With r2SCAN+rVV10, we obtain for Ni2RhAl (space group P4/mmm) (at the lattice parameters of Pt2RhAl) a density of states within about 0.2 eV of the Fermi energy of 0.846 states/eV per atom, an avg. Fermi velocity v_F of 3.020 10⁵ m/s, a DOS spin polarization near E_F of -49.66 % and a maximum local spin moment of 0.684 Bohr magnetons.

Calculations on Na2BrCl (space group P4/mmm) (superlattice period 3 + 3) with r²SCAN yield a volume of 24.0 A^3/atom.

Calculations on CaTiPt2Ga (space group I-4m2) with GGA-PBEsol yield a volume of 18.8 A^3/atom.

Calculations on BeCdZn2S4 (space group R3m) with r²SCAN yield a m_h* (harmonic average over directions) of 0.575 m0.